clean Ru(0001) surface, (cyclopentadienyl)tris(dimethylamido)hafnium adsorbed on a full inhibitor layer of N,N-dimethylaniline (bound by PhNMe2 → C8H10N* + ½ H2; 1.9 per nm²), surface cell area 1.57 nm² | r2SCAN+rVV10 | closest H···H contact between the adsorbed molecule and the inhibitor layer 2.02 Å | height of the precursor Hf atom above the topmost heavy atom of the undisturbed layer 3.1 Å | net QTAIM (Bader) charge of the adsorbed species -0.01 e